First-principles data

Pd$_{5}$NiTa$_{4}$ (Cmmm, orthorhombic) was studied in PBEsol, where its Debye characteristic temperature from elastic data equals 315.9 K.